Task: estimate the DFT-HSE06 result for a C dangling bond (backed by three Si, a C adatom over a second-layer C) near the interface of nitrided SiO2 on the polar faces of 4H-SiC (0.5 Å into the amorphous SiO2 from interface 1, the Si face, (0001), of 4H-SiC against nitrided SiO2, total charge +1, reaction: C-H + H in a bond of the channel → bare C + H2) (remark: one path at one site in one model; the bonds that change differ from those named; an end point may not be fully relaxed; more than one step, with one saddle converged; this method missed its lab check).
Answer: energy of the transition state relative to the neutral dangling bond alone, H2 in the gas and a hole at the valence edge of 4H-SiC -1.14 eV